DFT results

| compound | case | functional | remark | lower end of the band's harmonic frequency range [1/cm] | upper end of the band's harmonic frequency range [1/cm] |
|---|---|---|---|---|---|
| α-cristobalite SiO2(101) with a single-silanol density of 4.9 nm⁻² | band of the Si-O stretch of OH bonded to Si (mixed with the motion of the slab's own bonds; bend of OH bonded to Si; the higher in wavenumber of 2 such; 2 modes per cell) at the reacting site before the step O-MoCl4* + N2H4 → O-MoCl3(NHNH2)* + HCl (earlier: MoCl5 binds at O-H and loses Cl as HCl), lateral cell size 1.6 nm² | r2SCAN+rVV10 | such values missed their lab check in r2SCAN+rVV10 | 963 | 969 |